Compound, Space group, System, Method, Work function [eV]
orthorhombic RhPtGe₂, Pmn2₁, "(100) slab, 9.1 Å film", mBEEF, 4.88
monoclinic VMo₂, C2/m, "(001) slab, 8.7 Å film", r2SCAN+rVV10, 4.69
CaPdAuGa₂, -, "(100) thin film, about 8 Å thick (on the ordered crystal's own axes), with Cd for the outermost Au", vdW-DF3-opt1, 4.11
orthorhombic Pd₃Au₃Cu₂, Immm, "(100) slab, 9.8 Å film", r2SCAN+SOC, 5.07